Computed values

The (201) surface plane of Al1 Li1 S3 Zn1 (#4) was studied in r2SCAN, where its specific surface energy equals 0.5 J/m².
Within r2SCAN, the (110) surface of K3Sr2Ca2Bi3F20 (Amm2) is found to have a specific surface energy of 0.5 J/m².
Within r2SCAN, the (301) surface plane of Pt8 V1 (#139) is found to have a specific surface energy of 1.8 J/m².
The (0001) surface of Ba2PtZn (R3m) was studied in r2SCAN+rVV10, where its specific surface energy equals 0.3 J/m².